Simulation summary

crystal	symmetry	functional	cell volume per atom [Å³ per atom]
KTiO3	C2/m	r²SCAN	12
As3 B1 Ga3 N1	Amm2	r²SCAN	17